the gas-phase protolysis Mo(CH2CHCH2)Cp(CO)2 + (CH3)2NNH2 → Mo(CH3N(CH3)NH)Cp(CO)2 + CH3CHCH2
functional: transition-state theory with Eckart tunneling on r²SCAN-D4//ωB97X-D3(BJ)
remark: the same calculation in ωB97M-V missed its lab check on rates
log10 k at 100 °C (high-pressure limit, k in cm³ molecule⁻¹ s⁻¹): -28.0
log10 k at 200 °C (high-pressure limit, k in cm³ molecule⁻¹ s⁻¹): -25.4
log10 k at 300 °C (high-pressure limit, k in cm³ molecule⁻¹ s⁻¹): -23.7
log10 k at 400 °C (high-pressure limit, k in cm³ molecule⁻¹ s⁻¹): -22.4

reaction Co(tmeda)Cl2* → CoCl2* + tmeda* on Si-terminated CoSi2(111) precovered with 5.4 CH3 per nm², 1.49 nm² cell, tmeda: tetramethylethylenediamine
functional: rev-vdW-DF2
remark: this method missed its lab check on clean surfaces' barriers; the surface itself rearranges; DFT didn't follow the whole path
E_TS − E_IS, with the adsorbed reactant as initial state: 1.08 eV
ΔE_TS relative to the clean surface (gas-phase reference for both): 0.68 eV

gaseous CHF=CH, name: 2-fluorovinyl radical
functional: binary-encounter-Bethe (BEB) theory on G0W0 levels//ωB97X-D3(BJ)
remark: not checked against measurements
peak position of the electron-impact ionization cross section: 88 eV

wurtzite aluminum nitride (P6_3mc), S–S complex (S_N–S_N), lowest formation energy configuration for each q
functional: r2SCAN meta-GGA
remark: the pair may not be bound; not checked against measurements
lowest principal elastic dipole moment at charge +1 and E_F = E_v (positive sign: defect expands the lattice): 31.1 eV
intermediate principal value of the elastic dipole tensor (positive = expansive) for charge state +1, Fermi level at the VBM: 31.1 eV
largest elastic dipole eigenvalue at charge +1, Fermi energy at the valence-band maximum (positive if the lattice expands): 42.6 eV

reaction AlH(N(CH3)3)* → Al(N(CH3)3)* + H* on Al-terminated D023-ZrAl3(110)
functional: optB88-vdW//rev-vdW-DF2
remark: this method puts whole depositions too far uphill
Δ_rE for separately adsorbed species: 0.08 eV

gas-phase reaction Ti(CH3)Cl3 + HI → TiCl3I + CH4
functional: PBE0-D3(BJ)//ωB97X-D3(BJ)
remark: the same calculation in ωB97M-V missed its lab check on activation energies
enthalpy barrier at 298 K with respect to the free reactants on the singlet potential energy surface: 46.6 kJ/mol

low-cristobalite SiO2(101) carrying 4.9 single silanol (≡Si–OH) sites per nm², etch step (*CH2)SiF3 + HF(g) + NH3(g) → *CH3 + NH3(g) + SiF4(g) (HF breaking the last Si-C back bond, with NH3 as the proton's relay), cell area 1.63 nm²
functional: HSE06-D3(BJ)//r²SCAN+rVV10 with a CCSD(T) cluster correction
remark: r2SCAN+rVV10 missed its lab check on barriers; a barrierless path may exist; a higher saddle may lie on the way; the saddle covers only a later part of the step
transition-state energy minus the sum of the isolated reactant energies: 0.20 eV

fourth transition state in the aqueous cleavage of the Si-Si bond of Si(OH)3-SiF3 (a cluster model of silicon) by OH⁻, 3 further explicit waters, etchant at 1 mol/L, associative path; at this point: Si-O forms and 2 H transfers
functional: B3LYP-D4/C-PCM
Si-Si bond distance (bond to the leaving group): 4.193 Å
imag. freq. (abs. value): 638 1/cm

amorphous In-Ga-Zn oxide (In:Ga:Zn = 3:2:1), O atom (bonded to 2 In and 2 Ga; 4.00 Å from the defect) at an O vacancy with one H 6.8 Å away (charge +1; as H on metal; the missing O was bonded to 2 In, 1 Ga and 1 Zn; the metals nearest to the vacant site are Zn at 1.9 Å, In at 1.9 Å, Ga at 2.3 Å, In at 2.5 Å and In at 3.4 Å)
functional: LAK on r²SCAN geometries
remark: such values missed their lab check; a learned potential made the glass; includes a lasting rearrangement of the glass
electric quadrupole coupling constant C_Q of the O-17 nucleus: -3.58 MHz

regular Si atom (as a self-trapping site) near the interface of HfO2/SiO2 on Si0.75Ge0.25(001) strained to Si, 2.4 Å into the amorphous SiO2 from interface 4, the lower (001) face of Si0.75Ge0.25 against SiO2, at a site bonded to 4 O
functional: r2SCAN meta-GGA
remark: one site in one model; shallow levels aren't counted
sole stable charge state within the Si0.75Ge0.25 band gap: 0.00 e

β-Si3N4(0001) covered with NH2 (6.0 nm⁻²) and NH (6.0 nm⁻²), band of the Si-N stretch of NH2 bonded to Si (mixed with the motion of the slab's own bonds; rock of NH2 bonded to Si; 7 modes per cell) at the reacting site after the step N-MoF5* + N2H4 → N-MoF4(NHNH2)* + HF (earlier: MoF6 binds at N-H and loses F as HF; one surface proton had also moved), 1.5 nm² surface cell
functional: rev-vdW-DF2
remark: such values missed their lab check in r2SCAN+rVV10; the product may have lower forms
intensity-weighted harmonic frequency ΣI_iω_i/ΣI_i: 845 1/cm

gaseous ScH2, name: scandium dihydride
functional: binary-encounter-Bethe (BEB) theory on G0W0 levels//ωB97X-D3(BJ)
remark: not checked against measurements
σ_max (total electron-impact ionization): 6.08 Å²
peak position of the electron-impact ionization cross section: 55 eV

gaseous Zn(OtBu)2, name: bis(tert-butoxo)zinc
functional: binary-encounter-Bethe (BEB) theory on G0W0 levels//ωB97X-D3(BJ)
remark: not checked against measurements
total EI cross section (10 eV): 0.0539 Å²
total EI cross section (12 eV): 0.715 Å²
total EI cross section (15 eV): 3.18 Å²
total EI cross section (20 eV): 9.33 Å²
total EI cross section (30 eV): 18.6 Å²
total EI cross section (50 eV): 26.7 Å²

ZnTe (F-43m) with N on 6.25% of the Te sites (1.1×10²¹ cm⁻³), periodic array of neutral dopants, at the undoped r2SCAN+rVV10 lattice, no spin-orbit coupling
functional: TASK on r²SCAN geometries
remark: not checked against measurements
band velocity renormalization v/v_undoped at the Fermi surface (corrected for Brillouin-zone folding): 0.92
Fermi-surface spectral weight of the unfolded band: 84 %
N-derived fraction of the band at the Fermi level E_F: 1.5 %
fraction of the band on the replaced host atom prior to doping, at the Fermi surface: 5.1 %

gaseous CoEt(CO)3, name: tricarbonyl(ethyl)cobalt
functional: binary-encounter-Bethe (BEB) theory on Hartree-Fock orbitals with an ωB97M-V threshold
remark: not checked against measurements; its ionization threshold is unsure
total EI cross section (8 eV): 0.0630 Å²
total EI cross section (12 eV): 1.03 Å²

CH2CH(CH2)O* → CH2CH(CH)O* + H* on Pt(111)
functional: rev-vdW-DF2
remark: this method missed its lab check
E_TS − E_IS, with the adsorbed reactant as initial state: 1.06 eV

orthorhombic lead zirconate, substitutional K impurity at the Zr site (K_Zr), Δμ_i = 0 for all elements, relative to the elemental phases
functional: HSE06 hybrid DFT
remark: a hybrid suits this metal reservoir poorly; not checked against measurements
defect formation energy E^f for a mid-gap Fermi level: 7.64 eV
q minimizing the formation energy E_f(q) at E_F = E_g/2 above the VBM: -3 e
ΔE_f(q = -1) with the Fermi energy at the VBM: 11.72 eV
ΔE_f(q = -3) with the Fermi energy at the VBM: 13.53 eV

amorphous In-Ga-Zn oxide (In:Ga:Zn = 5:1:3), O atom (bonded to 2 In and 2 Zn; 2.98 Å from the defect) at an O vacancy (charge 0; the missing O was bonded to 3 In and 1 Zn; nearest metals Zn at 1.7 Å, In at 2.0 Å, In at 2.2 Å, In at 2.8 Å and Zn at 3.0 Å)
functional: HSE06 on r²SCAN geometries
remark: such values missed their lab check; a learned potential made the glass; it may ionize in a larger cell
electric quadrupole coupling constant C_Q of the O-17 nucleus: 4.60 MHz

LiF(100), ligand transfer F* + BBr3 → Br* + BFBr2, which hands Br to a top Li atom (originally bonded to 5 F), 1.18 nm² supercell
functional: RPBE//r²SCAN+rVV10
remark: not checked against measurements
most strongly bound state energy found, relative to the isolated reactants: -0.08 eV
ΔE (most strongly bound state found → separated products): -0.06 eV

Si vacancy with added 3 H near the interface of SiO2 on the polar faces of 4H-SiC, d = 0.7 Å into 4H-SiC, interface 1: SiO2/Si-face 4H-SiC(0001)
functional: TASK
remark: one site in one model; the same calculation in HSE06 missed its lab check
ε(0/-1) − E_VBM, 4H-SiC: 1.25 eV

SiMe4 adsorbed on fluorinated bixbyite Y2O3(111), with 3.1 bridging F per nm², molecularly adsorbed at 0.52 per nm²
functional: r²SCAN+rVV10
substrate deformation energy E_def,sub: 0.04 eV
adsorbate strain energy (distortion/interaction analysis): 0.04 eV
interaction energy between the distorted adsorbate and distorted surface: -0.77 eV
non-local dispersion part of the adsorption energy: -0.33 eV

bare (10-10)-oriented GaN surface, ordered monolayer of the carboxylic acid C13H23F3O2 (R-COOH → RCOO* + H*, R = 12,12,12-trifluorododecyl, H* on a surface anion), 2.43 × 10¹⁴ molecules/cm², 2 per cell
functional: rev-vdW-DF2
remark: this kind of calculation missed its lab check; such tilts were far too large
average cant angle of the tails, measured from the surface normal: 65 degrees

m-hafnium oxide, Lu–Sn complex (Lu_Hf–Sn_Hf), charge +1, spin 1, about C1 symmetry, nucleus: O with 1 Sn at 2.01 Å, 1 Hf at 2.10 Å, 1 O at 2.26 Å and 1 Lu at 2.38 Å, 2.98 Å from the atom with the most spin
functional: HSE06 hybrid DFT
¹⁷O Fermi contact term: -19.9 MHz
uniaxial hyperfine constant b of the oxygen-17 nucleus (A∥ = a + 2b): -28.0 MHz
electric quadrupole interaction constant eQV_zz/h of O-17: 6.44 MHz
η_Q: 0.81
Voronoi spin population of the atom: 0.354 electrons
spin-up minus spin-down s occupation in the atom's PAW sphere: 0.008 electrons

acid hydrolysis of the Si–F bond in Si(OH)3-F by aqueous H3O⁺, microsolvated by 6 extra waters, 1 mol/L etchant, associative route
functional: ωB97M-V/C-PCM//B3LYP-D4
remark: this method missed its lab check; probably too high, as the hydronium must stay beside the bond
Gibbs free energy of activation ΔG‡ at 25 °C for the greatest climb from the reactants or any previously reached minimum: 88.4 kJ/mol
decadic logarithm of the Eyring–Polanyi rate per bond in s⁻¹ at 25 °C with etchant at 1 mol dm⁻³: -2.7